Simulation summary

* cubic Ba2SrWO6 [Fm-3m]: HSE06 theoretical least direct gap 4.29 eV
* hexagonal nickel(II) oxide [P63/mmc]: r2SCAN net magnetic moment 0.00 μB per atom
* monoclinic Cu3PdSbSe5 [P21]: r²SCAN+rVV10 density 6.34 g/cm³, energy above competing phases 10 meV/atom, cohesive energy 3.57 eV/atom, states at Fermi level 0.40 per eV per atom
* FeNiSbAs [P21/m], (011) surface: r2SCAN work function 4.79 eV
* triclinic AuSbO [P-1]: r²SCAN+rVV10 formation energy -0.74 eV per atom
* L12 lanthanum tristannide: r2SCAN density 7.43 g/cm³, energy above competing phases 3 meV/atom, cohesive energy 3.99 eV/atom, states at Fermi level 0.71 per eV per atom
* tetragonal NaSr5Ti4V2N12 [P4mm]: r2SCAN volume 14.1 Å³ per atom
* Ti3SiO6 [P1]: r²SCAN+U formation energy -3.05 eV per atom
* monoclinic VTeS [C2/m]: r²SCAN+rVV10 formation energy -0.81 eV per atom
* Tl2Ba2GeSe5 [P21]: r2SCAN density 5.45 g/cm³, energy above competing phases 98 meV/atom, cohesive energy 3.63 eV/atom
* rutile chromium dioxide: a test of r²SCAN+U's magnetic order (no splitting calculated) mean altermagnetic splitting in HSE06 0.000 eV
* monoclinic CdFe2Te4 [Pc]: r2SCAN net magnetic moment 0.00 μB per atom
* TiFeAs2 [P-3m1]: r2SCAN volume 16.6 Å³ per atom
* double perovskite La2MnTiO6: r²SCAN+U net magnetic moment 0.00 μB per atom
* orthorhombic Cu2TaO4 [Ccc2]: r2SCAN volume 11.5 Å³ per atom
* monoclinic MnRu3Si4 [P21]: r2SCAN (remark: the magnetic order is undecided) net magnetic moment 0.37 μB per atom
* triclinic CaAg2VO4 [P-1]: r²SCAN+U formation energy -2.03 eV per atom
* orthorhombic Mn3B [Pnma]: r2SCAN volume 10.8 Å³ per atom
* LaRhWO6 [P21/m], no spin: r2SCAN density 7.35 g/cm³, cohesive energy 6.20 eV/atom
* orthorhombic MnRuCu3As [Pmc21]: r2SCAN (remark: the magnetic order is undecided) net magnetic moment 0.69 μB per atom
* trigonal GeSi2Te5 [P-3m1]: r²SCAN+rVV10 net magnetic moment 0.00 μB per atom
* tetragonal TaMo4C [P4/nmm]: r2SCAN formation energy -0.24 eV per atom
* orthorhombic Mn3Fe [Immm], (110) facet: r2SCAN surface energy 2.14 J/m²
* monoclinic YVI5 [C2/m]: r²SCAN+U+rVV10 volume 37.9 Å³ per atom